First-principles data

| formula | space group | system | theory | remark | result |
|---|---|---|---|---|---|
| LaGaOS2 | Pca21 | - | r2SCAN | signs depend on the cell's orientation | ionic Pockels tensor component r33^ion 0.14 pm/V; ionic Pockels tensor component r42^ion -0.42 pm/V; ionic Pockels tensor component r23^ion -0.23 pm/V; ionic Pockels tensor component r13^ion -0.22 pm/V; ionic Pockels tensor component r51^ion -0.15 pm/V |
| Cd2ZnO3 | Imm2 | - | r2SCAN | - | E_f -1.31 eV atom⁻¹ |
| SnSi2O6 | C2/c | conduction-band electrons | HSE06 + spin-orbit coupling | - | highest power factor normalised by the relaxation time at room temperature 2.9 ×10¹⁰ W/(m K² s); highest power factor normalised by the relaxation time at 600 K 7.9 ×10¹⁰ W/(m K² s); highest power factor normalised by the relaxation time at 900 K 14 ×10¹⁰ W/(m K² s) |
| melilite-type Ba2CoSi2O7 | - | - | r2SCAN+U and HSE06 | - | ν of the strongest IR band 878 cm⁻¹; integrated intensity of the strongest infrared absorption band 1655 km/mol; IR intensity summed over all modes 7500 km/mol; highest polar longitudinal optical phonon frequency 1050 cm⁻¹ |
| Ba2Y3Si2O8F5 | Pba2 | - | r2SCAN | - | highest polar longitudinal optical phonon frequency 1015 cm⁻¹ |
| SrIr2P2 | P3221 | - | r2SCAN | - | Fröhlich α (holes) 0.144; polaron binding energy for holes 4.0 meV; polaron effective mass mp* (holes) 0.49 m₀; effective LO phonon energy ħω_LO 28 meV |
| YSi3N5 | P212121 | - | r2SCAN | - | single-crystal elastic constant C44 99.1 GPa; single-crystal elastic constant C55 98.8 GPa; single-crystal elastic constant C66 113 GPa |
| α-quartz-type BAsO4 | - | for T = 300 K | r2SCAN | - | phonon frequency at which cumulative κ_lat reaches 50% of the total 75 cm⁻¹; phonon frequency at which cumulative κ_lat reaches 90% of the total 173 cm⁻¹ |
| GeSb2Te4 | Pbam | conduction-band electrons | r2SCAN + spin-orbit coupling | The undoped crystal's own electrons and holes change the coefficient by 10 μV/K or more up to 10¹⁸ per cm³ at 300 K, up to 10¹⁹ at 600 K and up to 10²⁰ at 900 K, and the second set's often at heavier doping and lower temperature too. Those values hang on the gap, and on giving electrons and holes the same relaxation time. r2SCAN usually makes a gap too narrow. HSE06 gives these bands a gap of 0.38 eV | highest power factor normalised by the relaxation time at room temperature 8.1 ×10¹⁰ W/(m K² s); highest power factor normalised by the relaxation time at 600 K 24 ×10¹⁰ W/(m K² s); highest power factor normalised by the relaxation time at 900 K 40 ×10¹⁰ W/(m K² s) |
| Rb2TiSi6O15 | Cc | - | r2SCAN | signs depend on the cell's orientation | piezoelectric stress constant (e31) 0.01 C/m2; piezoelectric stress constant (e32) 0.08 C/m2; piezoelectric stress constant (e33) 0.15 C/m2; piezoelectric stress constant (e35) 0.02 C/m2 |
| LiBa2B5O10 | P21/m | at 300 K | r2SCAN | - | κph 2.0 W/mK; lattice thermal conductivity without isotope scattering 2.1 W/mK; lattice thermal conductivity of a polycrystal with 100 nm grains 1.7 W/mK; thermal diffusivity of the lattice 0.97 mm²/s; CV per unit volume 2.06 MJ/(m³ K); anharmonic phonon line width in % of frequency (heat-capacity-weighted average) 2.4 |
| V(BF4)F | C2/c | - | r2SCAN+U | - | E_f -3.02 eV atom⁻¹ |